Calculated properties

beta-trisilicon tetranitride (P63/m, no. 176), Si monovacancy adjacent to interstitial H, M_tot = 0 μ_B at q = -1, M_tot = 1 μ_B at q = -2, metastable state at q = -1
functional: HISS
remark: one charge is never the lowest (negative U); such values missed their lab check
structural relaxation energy of the q = -1 state from the atomic positions of the q = -2 state: 0.99 eV
Huang–Rhys factor S for relaxation in charge state -1 from the geometry of charge state -2: 13
ħΩ (charge -1, -1/-2 configuration coordinate): 67 meV
structural relaxation energy of the q = -2 state from the atomic positions of the q = -1 state: 1.04 eV
Huang–Rhys factor S for relaxation in charge state -2 from the geometry of charge state -1: 14
ħΩ (charge -2, -1/-2 configuration coordinate): 69 meV